| crystal | space group | system | method | remark | calculated band gap [eV] | expt. |
|---|---|---|---|---|---|---|
| KZr2N3 (potassium zirconium nitride) | I4/mmm, no. 139 | - | HSE06 | - | 2.17 | - |
| ZnAlPS | Pna21 | - | HSE06 | - | 3.43 | - |
| KBiO5S | I-4, no. 82 | - | HSE06 | - | 3.59 | - |
| CuNbSe2 (copper niobium selenide) | Pbca, no. 61 | - | HSE06 | - | 0.29 | - |
| Mg2Ti3O8 (magnesium titanium oxide) | P4_332, no. 212 | - | HSE06 | - | 5.18 | - |
| Ba24AuZr5O36 | P1, no. 1 | - | r2SCAN0 | - | 3.16 | - |
| Al6Zn3SiP4Se8 | I-4, no. 82 | - | r2SCAN | - | 1.96 | - |
| RaHfN2 (radium hafnium nitride) | I-42d, no. 122 | - | r2SCAN | - | 1.99 | - |
| Ga4As2O9 | Pbam, no. 55 | - | HSE06 | - | 4.90 | - |
| MoTeF10 | P2_1, no. 4 | - | G0W0 with spin-orbit coupling | - | 5.83 | - |
| RbK3Cu12Se8 (rubidium potassium copper selenide) | P-3m1, no. 164 | - | HSE06 | - | 2.24 | - |
| K3Na2In4I9 | Immm | - | HSE06 with spin-orbit coupling | - | 2.01 | - |
| cubic NiP2 | Pa-3, no. 205 | - | r2SCAN | - | 0.00 | NiP2 (monoclinic, C2/c): band gap = 0.5 eV (polycrystal, thermal gap extrapolated to 0 K, resistivity vs temperature) |
| Na4Al3Ge3O14N | Cc, no. 9 | without spin polarization | r2SCAN | - | 3.34 | - |
| ZnAlTaO5 (zinc aluminum tantalum oxide) | Cc, no. 9 | - | DD-r2SCANH with spin-orbit coupling | - | 6.39 | - |
| Ta2VN3 (tantalum vanadium nitride) | P-62m, no. 189 | - | r2SCAN | - | 0.00 | - |
| RbNaTaNCl4 | Ama2 | - | HSE06 | - | 2.83 | - |
| Ga3BiO6F2 | Cmmm, no. 65 | - | G0W0 with spin-orbit coupling | - | 2.48 | - |
| Ga2Ti2O7 (gallium titanium oxide) | P2_1/c, no. 14 | - | HSE06 | - | 5.21 | - |
| Na3AgMg4(PO4)4·4H2O | P1 | start: r²SCAN | GW (G0W0 from r2SCAN) | - | 6.69 | - |
| NaNbO3 (sodium niobium oxide) | Pnma, no. 62 | - | r2SCAN | - | 2.51 | NaNbO3 (Pbcm): band gap = 3.4 eV (photoconductivity) |
| Ba5V3O13 | P63/m | - | r2SCAN+U | - | 1.77 | - |
| Sm18Si4As17 | P3m1, no. 156 | - | r2SCAN | 4f levels left out | 0.00 | - |
| Ca3MgSnTe5 | R3m | - | G0W0 with spin-orbit coupling | - | 1.18 | - |
| Sc2GaAlTe6 | P21/m | - | r2SCAN | - | 1.06 | - |
| Sc4Hf4C6Bi | P2/m | - | r2SCAN | - | 0.00 | - |
| Lu3GeV7WO24 | P1 | - | HSE06 | - | 2.56 | - |
| Li2ScHfN3 | R3m | - | HSE06 | - | 2.43 | - |
| Ba2Sc2B4O11 | P-1, no. 2 | - | HSE06 | - | 6.24 | - |
| Ba3Rh2O9 (barium rhodium oxide) | R-3c, no. 167 | - | HSE06 | - | 2.17 | - |
| CoTa2Te6 (cobalt tantalum telluride) | C2/m, no. 12 | - | r2SCAN+rVV10 | - | 0.00 | - |
| Ca2SnO4 (calcium tin oxide) | Pbam, no. 55 | - | DD-RSH-CAM with spin-orbit coupling | - | 5.85 | band gap = 5.05 eV |